Computed values

Calculations on a 2D slab of ordered GaTe$_{0.5}$Se$_{0.5}$ (two layers, turned 180°, Te over Ga) with MACE-MPA-0+D3(BJ) (machine-learned potential) yield a binding energy of the two layers of 0.339 J/m².
Calculations on a sheet of MoSSe (two layers, parallel, S over Mo) with vdW-DF-C09 yield a binding energy of the two layers of 0.509 J/m².
Calculations on a 2D slab of indium monotelluride (InTe) (two layers, parallel, Te over a hollow) with r2SCAN+D3(BJ) yield a binding energy of the two layers of 0.230 J/m².
With GGA-PBEsol, we obtain for a sheet of GeBi2SeTe3 (two layers, turned 180°, Se over a deeper Te) (remark: doubtful: it includes the strain energy of another functional's geometry) a binding energy of the two layers of 0.223 J/m².
With rev-vdW-DF2, we obtain for a 2D slab of lead selenide (PbSe) (two layers, parallel, Pb over Se) a binding energy of the two layers of 0.164 J/m².
Calculations on a 2D slab of GeSb$_2$Se$_4$ (two layers, parallel, Se over Sb) with DFT-LDA yield a binding energy of the two layers of 0.221 J/m².
Calculations on a 2D slab of BiSbSe$_3$ (two layers, turned 180°, Se over Se) with DFT-LDA (remark: doubtful: it includes the strain energy of another functional's geometry) yield a binding energy of the two layers of 0.110 J/m².
Calculations on a sheet of MoSe2 (two layers, turned 180°, Se over Se) with PBE+D3(BJ) yield a binding energy of the two layers of 0.358 J/m².